DFT results

At the r2SCAN level, a Pt dopant on an Al site in chalcopyrite silver aluminum disulfide (I-42d) (1 out of 10) shows a net spin magnetic moment per cell of 3 μB and a largest on-site spin moment of 1.063 μB.